We ran DFT-PBEsol on monoclinic intermetallic Al2ScPd2 (space group #12) and found that its longitudinal speed of sound in a polycrystal is 5.518 km/s, its transverse speed of sound in a polycrystal is 2.957 km/s and its elastic Debye temperature is 386.4 K.
When cubic intermetallic IrRhZnAl (space group #216) is calculated with PET-MAD-S 1.6 (machine-learned potential), the longitudinal speed of sound in a polycrystal is 5.350 km/s, the transverse speed of sound in a polycrystal is 3.017 km/s and the elastic Debye temperature is 421.0 K.
We ran DFT-PBEsol on cubic intermetallic TiTaWGa (space group #216) and found that its longitudinal speed of sound in a polycrystal is 4.614 km/s, its transverse speed of sound in a polycrystal is 2.092 km/s and its elastic Debye temperature is 279.3 K.
When cubic intermetallic MgPt6Zn (space group #225) is calculated with DFT (LDA), the longitudinal speed of sound in a polycrystal is 4.537 km/s, the transverse speed of sound in a polycrystal is 2.278 km/s and the elastic Debye temperature is 311.9 K.
When tetragonal intermetallic HfZr3Zn2In2 (space group #107) is calculated with DFT-PBEsol, the longitudinal speed of sound in a polycrystal is 4.499 km/s, the transverse speed of sound in a polycrystal is 2.415 km/s and the elastic Debye temperature is 299.0 K.
We ran DFT-PBEsol on orthorhombic zirconium nickel silicide Zr2Ni2Si (space group #71) and found that its longitudinal speed of sound in a polycrystal is 5.830 km/s, its transverse speed of sound in a polycrystal is 2.777 km/s and its elastic Debye temperature is 375.9 K.
We ran SevenNet-0 (machine-learned potential) on cubic lead aluminum niobium oxide Pb2AlNbO6 (space group #225) and found that its longitudinal speed of sound in a polycrystal is 5.659 km/s, its transverse speed of sound in a polycrystal is 3.019 km/s and its elastic Debye temperature is 432.3 K.
We ran PET-OMAD-S (machine-learned potential) on cubic zirconium telluride Zr3Te (space group #223) and found that its longitudinal speed of sound in a polycrystal is 4.521 km/s, its transverse speed of sound in a polycrystal is 2.400 km/s and its elastic Debye temperature is 288.6 K.
We ran DFT-PBEsol on monoclinic In3AlGa3SbAs6 (space group #8) and found that its longitudinal speed of sound in a polycrystal is 4.385 km/s, its transverse speed of sound in a polycrystal is 2.458 km/s and its elastic Debye temperature is 276.0 K.
We ran DFT-PBEsol on triclinic SrAs2Se3S (space group #1) and found that its longitudinal speed of sound in a polycrystal is 2.665 km/s, its transverse speed of sound in a polycrystal is 1.301 km/s and its elastic Debye temperature is 144.6 K.
We ran PET-OMAD-S (machine-learned potential) on trigonal B6AsN5 (space group #157) and found that its longitudinal speed of sound in a polycrystal is 12.33 km/s, its transverse speed of sound in a polycrystal is 7.917 km/s and its elastic Debye temperature is 1352 K.
We ran DFT-PBEsol on triclinic NaSr2InI4Br2 (space group #1) and found that its longitudinal speed of sound in a polycrystal is 2.379 km/s, its transverse speed of sound in a polycrystal is 1.057 km/s and its elastic Debye temperature is 103.2 K.
When Cs4CdHgBr2 (space group Amm2) is calculated with DFT-PBEsol, the longitudinal speed of sound in a polycrystal is 1.772 km/s, the transverse speed of sound in a polycrystal is 0.957 km/s and the elastic Debye temperature is 86.79 K.
We ran DFT-PBEsol on orthorhombic intermetallic IrCu2Al3 (space group #65) and found that its longitudinal speed of sound in a polycrystal is 5.505 km/s, its transverse speed of sound in a polycrystal is 2.802 km/s and its elastic Debye temperature is 397.1 K.
When rhombohedral CsZnCdBO3Cl2 (space group #146) is calculated with DFT (LDA), the longitudinal speed of sound in a polycrystal is 3.708 km/s, the transverse speed of sound in a polycrystal is 1.714 km/s and the elastic Debye temperature is 200.9 K.
We ran SevenNet-l3i5 (machine-learned potential) on cubic zirconium ruthenium boride ZrRu3B (space group #221) and found that its longitudinal speed of sound in a polycrystal is 5.817 km/s, its transverse speed of sound in a polycrystal is 2.640 km/s and its elastic Debye temperature is 367.6 K.
When Al5P4As (space group Imm2) is calculated with DFT-PBEsol, the longitudinal speed of sound in a polycrystal is 7.348 km/s, the transverse speed of sound in a polycrystal is 4.095 km/s and the elastic Debye temperature is 492.8 K.
When rhombohedral intermetallic CaYIr3Rh (space group #160) is calculated with DFT-PBEsol, the longitudinal speed of sound in a polycrystal is 4.765 km/s, the transverse speed of sound in a polycrystal is 2.423 km/s and the elastic Debye temperature is 311.9 K.
We ran PET-OMAD-S (machine-learned potential) on zinc-blende SiGe (under an applied pressure of 6 GPa) and found that its longitudinal speed of sound in a polycrystal is 6.272 km/s, its transverse speed of sound in a polycrystal is 3.333 km/s and its elastic Debye temperature is 409.7 K.
We ran DFT-PBEsol on tetragonal copper iron bromide Cu2FeBr4 (space group #121) and found that its longitudinal speed of sound in a polycrystal is 2.752 km/s, its transverse speed of sound in a polycrystal is 1.455 km/s and its elastic Debye temperature is 167.3 K.
We ran DFT-PBEsol on monoclinic Ga2Al2B2Sb3P3 (space group #5) and found that its longitudinal speed of sound in a polycrystal is 5.634 km/s, its transverse speed of sound in a polycrystal is 3.212 km/s and its elastic Debye temperature is 387.8 K.
When Ta2MoW3 (space group Cmmm) is calculated with DFT-PBEsol, the longitudinal speed of sound in a polycrystal is 4.950 km/s, the transverse speed of sound in a polycrystal is 2.526 km/s and the elastic Debye temperature is 333.2 K.
When VNi2 (space group Cmcm) is calculated with DFT-PBEsol, the longitudinal speed of sound in a polycrystal is 6.474 km/s, the transverse speed of sound in a polycrystal is 3.278 km/s and the elastic Debye temperature is 490.7 K.
We ran DFT (LDA) on B1 aluminium nitride and found that its longitudinal speed of sound in a polycrystal is 11.94 km/s, its transverse speed of sound in a polycrystal is 7.583 km/s and its elastic Debye temperature is 1236 K. As measured, AlN (P63mc) has a longitudinal speed of sound of 11 km/s and a transverse speed of sound of 6.27 km/s (ceramic, density 3.23 g/cm3). As measured, AlN (wurtzite, P63mc) has a Debye temperature of 1150 K.